First-principles data

CaGe(BO3)2 (space group R-3), (10-17) surface by r2SCAN meta-GGA => surface energy σ 1.0 J/m²
Ta2Cr3Si (space group P6_3/mmc), (20-21) surface, nonmagnetic calculation by r2SCAN meta-GGA => surface energy σ 3.4 J/m²
Fe5Ir3 (space group R-3m), (20-25) surface by r²SCAN+rVV10 => surface energy σ 2.7 J/m²
C6N4 (space group P42/mnm), (101) surface by r2SCAN meta-GGA => surface energy σ 0.1 J/m²
Mg2AuTaO6 (space group P2_1/m), (11-1) surface by r2SCAN meta-GGA (remark: perhaps lowered by a distortion) => surface energy σ 1.0 J/m²
Y5SiS4 (space group I4/m), (001) surface by r2SCAN meta-GGA => surface energy σ 0.7 J/m²
Na2WO4 (space group Fd-3m), (110) surface by r2SCAN meta-GGA => surface energy σ 0.7 J/m²
Hf5ZnSb3 (space group P6_3/mcm), (0001) surface by r2SCAN meta-GGA => surface energy σ 1.6 J/m²
CaLaZn10 (space group P6/mmm), (20-21) surface by r2SCAN meta-GGA => surface energy σ 1.1 J/m²
CuHg2BS4 (space group I-4), (100) surface by r²SCAN+rVV10 => surface energy σ 0.5 J/m²
Sm3TiSb5 (space group P6_3/mcm), (10-10) surface by r2SCAN meta-GGA => surface energy σ 0.6 J/m²
TmCu4Ag (space group F-43m), (211) surface by r2SCAN meta-GGA => surface energy σ 1.6 J/m²
Ag2AlBS4 (space group I-4), (110) surface by r2SCAN meta-GGA => surface energy σ 0.7 J/m²
Sc4O5 (space group I4/m), (130) surface by r2SCAN meta-GGA => surface energy σ 1.1 J/m²
Ag2ZnGeTeS3 (space group Cm), (001) surface by r2SCAN meta-GGA (remark: may be polar) => surface energy σ 0.8 J/m²
Ta2Si (space group I4/mcm), (332) surface by r2SCAN meta-GGA => surface energy σ 2.8 J/m²